DFT results

When the surface reaction AlHCl_ads → AlH_ads + Cl_ads on RuAl(110), Al/Ru termination is calculated with r2SCAN+rVV10//rev-vdW-DF2 (remark: this method puts whole depositions too far uphill; the slab's lower magnetic state isn't used), the reaction energy relative to isolated adsorbed species, without coadsorbate interactions is 0.70 eV.
When the reaction HCOOH* → HCO* + OH* on Pt(111) is calculated with optB88-vdW//rev-vdW-DF2 (remark: not checked against measurements), the reaction energy relative to isolated adsorbed species, without coadsorbate interactions is 0.67 eV.
We ran optB88-vdW//rev-vdW-DF2 on the decomposition of surface-bound SiCl$_3$ to surface-bound SiCl$_2$ and chlorine adatom on Rh(100) (remark: not checked against measurements) and found that its reaction energy relative to isolated adsorbed species, without coadsorbate interactions is -0.87 eV.
We ran rev-vdW-DF2//r2SCAN+rVV10 on the etch step (*Si)2(*SiF)SiF + F(g) → (*Si)2SiF2 + *SiF• (F• breaking the Si-Si dimer bond; biaxially strained by -2%) on Si(100)-(2×1):F with one F per dimer atom (1.14 nm² cell) (remark: not checked against measurements) and found that its relative energy of the product (separated reactants = 0) is -4.06 eV.
We ran RPBE//r2SCAN+rVV10 on the ligand transfer F* + Al(CH3)3 → CH3* + AlF(CH3)2, which hands CH3 to a top Mg atom (originally bonded to 5 F; already with 1 CH3 in place of as many F) on MgF2(110) (1.58 nm² cell) (remark: not checked against measurements; a state may be metastable) and found that its overall reaction energy for the lowest-energy surface structure found, separated reactants to separated products is 1.70 eV.
When the reaction CH2N* → HCN* + H* on Ru/Si-terminated CsCl-type RuSi(110) precovered with 14.4 Si per nm² (0.97 nm² cell) is calculated with rev-vdW-DF2 (remark: not checked against measurements; the surface itself rearranges), the reaction energy relative to isolated adsorbed species, without coadsorbate interactions is 0.76 eV.
We ran r2SCAN+rVV10 on the etch step (*Ge)(*Si)(*SiF)GeF + F(g) → (*Ge)(*Si)GeF2 + *SiF• (F• breaking the Ge-Si dimer bond, from the Ge side) on Si$_{0.5}$Ge$_{0.5}$(100)-(2×1) surface, each dimer atom capped by one F (at a site where one Ge atom starts bonded to F at 1.74, Si at 2.40, Si at 2.47, Ge at 2.44 Å, 1.22 nm² cell) (remark: not checked against measurements; one random arrangement of the alloy) and found that its energy of reaction, separated reactants to product is -3.28 eV.
We ran ωB97M-V//r2SCAN+rVV10 on the ligand transfer F* + SiCl4 → Cl* + SiFCl3, which hands Cl to a top Ga atom (originally bonded to 5 F; already with 2 Cl in place of as many F) on GaF3(01-12) at its fivefold site (2.01 nm² cell) (remark: not checked against measurements; other bonds change too; the ligand ends on another atom) and found that its energy of the separated products relative to the separated reactants is -0.89 eV and its desorption energy (E$_{des}$) of the gas-phase product is 0.18 eV.
We ran optB88-vdW//rev-vdW-DF2 on the reaction Si2H6* → SiH3SiH2* + H* on Si-terminated CoSi2(111) precovered with 2.7 Me-amd per nm² (1.49 nm² cell, Me-amd: N,N'-dimethylacetamidinate) (remark: not checked against measurements; the layer rearranges into a lower form than its reference; the layer rearranges into a higher form than its reference, and a lower one may exist; the layer has a lower arrangement that the search missed) and found that its reaction energy relative to isolated adsorbed species, without coadsorbate interactions is -0.19 eV.
When the etch step (*Ge)SiHCl2 → *GeH + SiCl2(g) (SiCl2 leaving) on H/Ge(111) at a coverage of one H on every top-layer Ge atom (1.25 nm² cell) is calculated with HSE06-D3(BJ)//r2SCAN+rVV10 with a ωB97M-V cluster correction (remark: r2SCAN+rVV10 missed its lab check on desorption), the ΔE$_r$ (final state: separated products) is 2.01 eV.
We ran rev-vdW-DF2 on MoBr$_2$(a) → MoBr(a) + Br(a) on the Mo(110) surface with a preadsorbed bromine density of 6.2 atoms/nm² (1.12 nm² cell) (remark: this method puts whole depositions too far uphill; an adsorbed state may be short-lived) and found that its reaction energy relative to isolated adsorbed species, without coadsorbate interactions is -0.85 eV.
We ran rev-vdW-DF2//r2SCAN+rVV10 on the etch step *TiI + *I → TiI2(g) (the Ti is an adatom, and takes I from the terrace) on Ti(0001) with a terrace I coverage of 3.4 nm⁻² (1.19 nm² cell) (remark: not checked against measurements; its electronic state is in doubt; r2SCAN+rVV10's magnetism here may be an artefact) and found that its reaction energy with the product kept adsorbed in its lowest-energy geometry found is -0.22 eV.
When the surface reaction acac(ads) + O(ads) → CH$_3$C(O)CHC(CH$_2$)O(ads) + OH(ads) on Ir(100) (acac: acetylacetonate) is calculated with RPBE//rev-vdW-DF2 (remark: not checked against measurements), the reaction energy relative to isolated adsorbed species, without coadsorbate interactions is -0.23 eV.
We ran RPBE//r2SCAN+rVV10 on the ligand transfer F* + SiCl2(CH3)2 → Cl* + SiFCl(CH3)2, which hands Cl to the added Zn atom (originally bonded to 5 F) on ZnF$_2$(110) + 1 ZnF$_2$ unit (1.65 nm² cell) (remark: not checked against measurements; the product has a lower form) and found that its energy of the separated products relative to the separated reactants is -1.01 eV and its desorption energy (E$_{des}$) of the gas-phase product is -0.11 eV.
When the reaction Si-N + H2 → Si-H + H-N of one molecule with one Si-N bond in Si$_4$O$_5$N$_2$ in the amorphous state (at one 1.8 Å bond picked for a low transition state, with the attacked Si bonded to 3 N and 1 O, and the leaving N to 3 Si at angles of 88° and 129° to the bond) is calculated with PBE0-D3(BJ) on r2SCAN+rVV10 geometries (remark: the same calculation in r2SCAN+rVV10 missed its lab check on reaction energies; a learned potential made the glass), the E(product) − E(empty glass) − E(free molecule) is -0.24 eV.
When cleavage of Al(CH$_3$O)I* into Al(CH$_3$O)* + I* on a D0₂₃ ZrAl$_3$(110) slab terminated by Al is calculated with RPBE//rev-vdW-DF2 (remark: this method puts whole depositions too far uphill), the reaction energy relative to isolated adsorbed species, without coadsorbate interactions is 0.39 eV.